DFT results

| Compound | Space group | System | Theory | Result |
|---|---|---|---|---|
| SrLaY₂Co | P2/m | - | r²SCAN | density of states within about 0.4 eV of the Fermi level 1.084 states/eV per atom |
| CoCu | R3̄m | (112̄0) surface plane, 5.0-Å-thick slab | PBEsol+SOC | work function 4.47 eV |
| CuAl₄ | R3̄m | (101̄1) surface plane, 12.1-Å-thick slab | PET-OMAD-S (machine-learned potential) | surface energy 1.04 J/m2 |
| stishovite (SiO₂) | P4₂/mnm | Be-for-Si substitution (Be_Si), 1/16 substitution | PET-OMat-S (machine-learned potential) | substitution energy 5.14 eV |
| super-Cmcm InSb | - | Te-for-In substitution (Te_In) (site 2 of 2), 1/12 substitution | GGA-PBEsol | lattice constant a 6.007 Å; lattice constant b 6.176 Å; lattice constant c 17.88 Å; change in volume per atom 1.351 % |
| ZrBrCl | P21/m | - | rVV10 | volume 24.4 Å³/atom |
| SrAg₄Zn | P3m1 | Ca-for-Sr substitution (Ca_Sr), 1/9 substitution | r²SCAN | substitution energy 0.14 eV |
| TaVGe | Pnma | - | HSE | density of states within about 0.4 eV of the Fermi level 0.303 states/eV per atom |